Calculated properties

crystal & space group & functional & result \\
\hline
Cu$_{2}$ZnPbS$_{4}$ & Ama2, No. 40 & GGA-PBEsol & near-Fermi-level density of states (DOS, window half-width ≈ 0.4 eV) 0.379 states/eV per atom \\
Rh$_{6}$MnCuGa$_{8}$ & I4/mmm, No. 139 & r²SCAN & near-Fermi-level density of states (DOS, window half-width ≈ 0.4 eV) 0.367 states/eV per atom; spin polarization near the Fermi level -13.28 %; maximum atom-resolved spin moment 3.012 μB \\